Computed values

Compound	Space group	System	Theory	Remark	Result
Sc4PdIn3	-	(110) surface slab, film thickness ~9 Å, plane indexed on the ordered lattice, Tl replacing the outermost In atoms	HSE12s	-	average DOS within approximately ±0.2 eV of the Fermi level 0.569 states/eV per atom
Hf6Rh8NiPt	I4/mmm	-	r2SCAN-L	doubtful: it includes the strain energy of another functional's geometry	E_form -0.78 eV/atom
TiCoAl	P-62m	-	PET-OMat-S (machine-learned potential)	-	average volume per atom 13.8 Å³/atom
MgHg3Se2Te2	Pmm2	-	r2SCAN+rVV10	-	theoretical HOMO-LUMO gap 0.072 eV